Compound	Space group	Case	Theory	Calculated VBM–CBM gap [eV]
Al3 N4 Sc1	Amm2	+2% biaxial strain in the (010) plane, other dimensions held	GW (G0W0 from HSE06)	4.49